First-principles data

Fe2BiLaO6 (P4/mmm) by r2SCAN (remark: doubtful: it includes the strain energy of another functional's geometry) → formation energy -1.96 eV per atom